Formula & Method & Remark & Result \\
\hline
amorphous Ge$_{23}$Sb$_{22}$Se$_{55}$ & r²SCAN with HSE06's shift & a learned potential made the glass & refractive index at 1550 nm 3.338 \\
amorphous Sn$_{0.37}$Ga$_{0.35}$In$_{0.28}$O$_{1.685}$ & r²SCAN+rVV10 & a learned potential made the glass & high-frequency dielectric constant 4.14; ε$_s$ 15.1 \\